Simulation summary

With transition-state theory on r²SCAN+rVV10, we obtain for the etch step Cl2(g) → Cl (on a further Si) + Cl (on the site's own Si and its neighbour Si), with the surface's Si-Si parted (the first reaction of Cl2 near the Si-H end group's bond of (*Si)2(*SiH)SiH) on Si(100)-(2×1) slab fully H-capped at the dimers, one H per dimer atom (surface area of 1.18 nm² per cell) (remark: this method missed its lab check on barriers; another bond may react more easily) a lg(r/s⁻¹) per free surface site at 25 °C, starting from the gas at a pressure of 1 Torr of 0.7, a lg(r/s⁻¹) per free surface site at 250 °C, starting from the gas at a pressure of 1 Torr of 1.6, a lg(r/s⁻¹) per free surface site at 600 °C, starting from the gas at a pressure of 1 Torr of 2.3, a common logarithm of the elementary-step rate constant in s⁻¹ at 25 °C, referenced to the adsorbed state of 6.5, a common logarithm of the elementary-step rate constant in s⁻¹ at 250 °C, referenced to the adsorbed state of 9.1 and a common logarithm of the elementary-step rate constant in s⁻¹ at 600 °C, referenced to the adsorbed state of 10.4.
Calculations on the etch step (*O)SiF3 + SF4(g) → *OSF3 + SiF4(g) (SF4 breaking the last Si-O back bond; once the site has reacted with 2 HF) on hydroxylated α-cristobalite SiO2(101) (4.9 OH/nm², single silanols) (simulation cell of 1.63 nm²) with transition-state theory on r²SCAN+rVV10 (remark: this method missed its lab check on barriers) yield a log10 of the rate of passage through the TS in s⁻¹ per free site from the gas-phase reactant at 1 Torr and 25 °C of -8.2, a log10 of the rate of passage through the TS in s⁻¹ per free site from the gas-phase reactant at 1 Torr and 250 °C of -5.3, a log10 of the rate of passage through the TS in s⁻¹ per free site from the gas-phase reactant at 1 Torr and 600 °C of -3.5, a decadic logarithm of the barrier-crossing rate constant in s⁻¹ from the adsorbed state at 25 °C of -5.1, a decadic logarithm of the barrier-crossing rate constant in s⁻¹ from the adsorbed state at 250 °C of 1.3 and a decadic logarithm of the barrier-crossing rate constant in s⁻¹ from the adsorbed state at 600 °C of 4.8.
With transition-state theory on RPBE//r²SCAN+rVV10, we obtain for the reaction Si2H6(g) → Si2H5* + H* (dissociative adsorption) at two neighbouring rebonded atoms at a step's foot (bare Ge and bare Ge) on otherwise hydrogen-covered silicon (001)-(2×1) surface with SB steps in the rebonded configuration (A = 4.73 nm² per surface cell) (remark: r2SCAN+rVV10 missed its lab check on barriers) a log rate (base 10, s⁻¹ per free site) with the gas at 1 Torr as the initial state, at 400 °C of -0.7, a log rate (base 10, s⁻¹ per free site) with the gas at 1 Torr as the initial state, at 600 °C of -0.1, a log rate (base 10, s⁻¹ per free site) with the gas at 1 Torr as the initial state, at 800 °C of 0.3 and a log rate (base 10, s⁻¹ per free site) with the gas at 1 Torr as the initial state, at 1000 °C of 0.6.
Calculations on the reaction SiH2(g) + H* → SiH3* (insertion in a surface bond) at a surface C atom on H-passivated 4H-SiC(000-1) (A = 0.98 nm² per surface cell) with transition-state theory on ωB97M-V//r²SCAN+rVV10 with a CCSD(T) cluster correction (remark: not checked against measurements; a structure isn't fully relaxed) yield a log rate (base 10, s⁻¹ per free site) with the gas at 1 Torr as the initial state, at 1100 °C of 1.7, a log rate (base 10, s⁻¹ per free site) with the gas at 1 Torr as the initial state, at 1350 °C of 2.0 and a log rate (base 10, s⁻¹ per free site) with the gas at 1 Torr as the initial state, at 1600 °C of 2.2.